Simulation summary

Q: What does PBEsol ΔSCF on r2SCAN+rVV10 geometries give for a C atom (in C8H19N2OW; bonded to N and 3 C; one of 2 alike) of the adsorbed product of the step O-W(NtBu)2(NMe2)* + H2O → O-W(NtBu)2(OH)* + HNMe2 (earlier: W(NtBu)2(NMe2)2 binds at O-H and loses NMe2 as HNMe2) on α-cristobalite SiO2(101) with 4.9 Q³ silanols/nm² (adsorbed at an areal density of 0.61/nm²) (remark: not checked against measurements; the product may have lower forms)?
A: The core-level C 1s binding-energy shift (relative to C bonded to N and 3 C in gaseous W(NtBu)2(NMe2)2) is 0.12 eV.